Crystal, Space group, System, Method, Remark, Result
gas-phase reaction Ru(C6H6) + Si(NH2)4 → RuH(NHSi(NH2)3)(C6H6), -, second reactant: a molecular model of an amino group; surface modeled: silicon nitride, PW6B95-D3(BJ)//ωB97X-D3(BJ) (ωB97X-V for some structures), "not checked against measurements; the new group bends back onto the metal, which a surface may not allow", reaction enthalpy at 298 K -188.2 kJ/mol
Ta3N5, Cmcm, "arsenic substitutional on nitrogen (As_N), 8f position, CN = 4 (Ta), average neighbour distance 2.12 Å", r2SCAN meta-GGA, this charge state isn't settled, "distance from the As atom to its nearest neighbour, N (charge +3) 1.94 Å; displacement of the As atom from the lattice site (charge +3) 2.24 Å; distance from the As atom to its nearest neighbour, N (charge 0) 2.00 Å; displacement of the As atom from the lattice site (charge 0) 2.04 Å"
Si(111) slab with every first-layer Si terminated by a single CH3, -, "surface Si atom (bonded to C and 2 Si, and to O of the adsorbate; 1.6 Å below the adsorbate-free surface's top heavy atom) beside reacted H2O2 (split into H2O (with no bond to the surface) and O (on Si)), 0.87 nm⁻² coverage", r²SCAN ΔSCF on r²SCAN+rVV10 geometries, other products may be lower, "core-level Si 2p3/2 binding energy (from the vacuum level of the adsorbate-free surface, calibrated to one measured line) 103.93 eV; core-level Si 2p3/2 binding-energy shift (relative to the substrate's own line) 0.88 eV; initial-state part of the Si 2p3/2 shift (relative to the substrate's own line) 0.27 eV; final-state (screening) part of the Si 2p3/2 shift (relative to the substrate's own line) 0.61 eV"
fluorinated C-type (bixbyite) Y2O3(111) with 3.1 μ-F per nm², -, "etch step *YF2 + HCl(g) → *YF2-Cl + H (on 1 O) (HCl splitting its H-Cl bond), simulation box with 1.94 nm² in-plane area", RPBE//r²SCAN+rVV10, not checked against measurements, adsorption energy before reaction (negative if bound) 0.00 eV; reaction energy (from the separated reactants to the product) -1.12 eV
protonolysis reaction SnCl4(g) + HCOOH(g) → Sn(HCOO)Cl3(g) + HCl(g), -, -, CCSD(T)//ωB97X-D3(BJ), -, reaction enthalpy at 298 K 24.6 kJ/mol
interstitial O in amorphous In-Ga oxide (In:Ga = 1:2), -, "at a site where it rests at charge 0 as a peroxide ion, with O bonded to Ga at 1.82 Å, and O bonded to Ga at 1.81 Å, Ga at 2.22 Å", DD-PBE0, "a learned potential made the glass; not checked against measurements, and a related check on crystals missed; a single hole may be bound too weakly; one site in one model; includes a lasting rearrangement of the glass; a lower form of another sort isn't counted", effective correlation energy U -1.47 eV
ligand redistribution InF3(g) + Al(CH3)3(g) → In(CH3)F2(g) + Al(CH3)2F(g), -, -, ωB97X-D3(BJ), -, In-C distance (new bond in the first product) 2.11 Å; In-C Mayer bond order (new bond in the first product) 1.10; Hirshfeld charge on the In in the first product 0.81 e; Al-F distance (new bond in the second product) 1.67 Å; Al-F Mayer bond order (new bond in the second product) 1.06; Hirshfeld charge on the Al in the second product 0.65 e
isolated neutral Sn–Os diatomic system, -, "lowest-lying state found, unrestricted orbitals", scalar-relativistic r²SCAN, -, net number of unpaired spins (1.1 Å apart) 0.00; net number of unpaired spins (1.2 Å apart) 0.00; net number of unpaired spins (1.3 Å apart) 0.00; net number of unpaired spins (1.4 Å apart) 0.00; net number of unpaired spins (1.5 Å apart) 0.00; net number of unpaired spins (1.6 Å apart) 2
C diffusion along the Σ5 (001) twist grain boundary in fcc Rh, -, -, RPBE, the same calculation in r2SCAN missed its lab check, migration barrier of the interstitial C (along [310]) 1.12 eV
amorphous Ta2O5 film surface with an areal OH density of 4.7/nm², -, "reaction Si(nPr)(OMe)3 → Si(nPr)(OMe)2* + OMe* (Si(nPr)(OMe)3 = trimethoxy(propyl)silane), A = 1.27 nm², P = 10 Pa", transition-state theory on optB88-vdW//r²SCAN+rVV10, "r2SCAN+rVV10 missed its lab check on sticking probabilities; one patch of a glass that a learned potential made; the product can fall back, so it assumes a further step that takes 1 s; the slab has a lower form", "log10 of the net rate per site in s⁻¹, ignoring competing reactions (150 °C) 0.0; log10 of the net rate per site in s⁻¹, ignoring competing reactions (250 °C) -1.8; log10 of the net rate per site in s⁻¹, ignoring competing reactions (350 °C) -4.2; log10 of the net rate per site in s⁻¹, ignoring competing reactions (450 °C) -5.9"
an adlayer of acac on Al/Ni-terminated NiAl(110), -, "1.64 nm² cell, acac: acetylacetonate", optB88-vdW//rev-vdW-DF2, not checked against measurements, "mean formation energy per adsorbate (0.6 per nm², against CH4(g), H2O(g) and H2(g)) 3.79 eV; mean formation energy per adsorbate (1.2 per nm², against CH4(g), H2O(g) and H2(g)) 3.65 eV; mean formation energy per adsorbate (1.8 per nm², against CH4(g), H2O(g) and H2(g)) 3.60 eV; mean formation energy per adsorbate (2.4 per nm², against CH4(g), H2O(g) and H2(g)) 3.59 eV; mean formation energy per adsorbate (3.0 per nm², against CH4(g), H2O(g) and H2(g)) 3.68 eV; mean formation energy per adsorbate (3.7 per nm², against CH4(g), H2O(g) and H2(g)) 3.97 eV"
BSG oxide with a 4:15 B-to-Si atomic ratio (simulation cell Si30B8O72), -, "reaction B-O + NH3 → B-NH2 + H-O of one molecule with one B-O bond, attack at the B of one BO3 unit, 1.37 Å bond picked for low final-state energy, leaving O shared by 2 B with a bridging angle of 130°", r²SCAN on r²SCAN+rVV10 geometries, "barely checked against measurements; the glass is a bond-switching model; probably about 0.2 eV too low, to judge by coupled cluster on molecules", transition-state energy (relative to the free gas and the empty glass) 0.55 eV; activation barrier (from the molecule's lowest state beside the bond) 1.38 eV
w-Ga0.75Sc0.25N:La with La at 8.33% of cation sites, -, "zero external stress, random alloy modelled by one Ga32Sc12La4N48 SQS", DFT-LDA, the same calculation in r2SCAN+rVV10 missed its lab check, optical permittivity perpendicular to c 6.55; optical permittivity along c 6.66
hexagonal GaN, -, "calcium substitutional on gallium (Ca_Ga), most favourable atomic arrangement for each defect charge", HSE06 hybrid DFT, not checked against measurements, "lowest principal value of the elastic dipole (positive if it expands the crystal) (charge -1, Fermi level at the valence band top) 13.0 eV; middle principal value of the elastic dipole (positive if it expands the crystal) (charge -1, Fermi level at the valence band top) 14.3 eV; highest principal value of the elastic dipole (positive if it expands the crystal) (charge -1, Fermi level at the valence band top) 14.3 eV"
NH2O⁻-mediated Si–N bond breaking in the SiF3-NHSiH3 cluster model of silicon nitride in water, -, "plus 3 explicit H2O, etchant conc. 1 M, proceeding associatively", ωB97M-V/C-PCM//B3LYP-D4, "this method missed its lab check; no saddle was found, so a constrained structure stands in for it", "Gibbs energy of the sixth transition state relative to the separated reactants (Si-N breaks, 25 °C) -80.5 kJ/mol"
first transition state in the aqueous cleavage of the Si-O bond of Si(OSiH3)3-OH (a cluster model of SiO2) by HF with HCl, -, "3 further explicit waters, etchant at 1 mol/L, its parts already together, associative path; at this point: Si-F forms and H transfer", B3LYP-D4/C-PCM, -, Si-O distance (bond to the leaving group) 1.671 Å; magnitude of the imaginary frequency 171 cm-1; Si-F distance (forming bond) 2.087 Å; angle between the forming bond and the bond to the leaving group 81 degrees